First-principles data

Task: estimate the G₀W₀@r²SCAN (with r²SCAN's spin-orbit coupling added) result for Cd$_{2}$ZnS$_{3}$ (Imm2, no. 44).
Answer: calculated offset of the smallest direct gap above the band gap in G0W0 with SOC 0.00 eV

Task: estimate the G₀W₀@r²SCAN (with r²SCAN's spin-orbit coupling added) result for tetragonal BaTiO$_{3}$ (P4mm, no. 99).
Answer: calculated offset of the smallest direct gap above the band gap in G0W0 with SOC 0.46 eV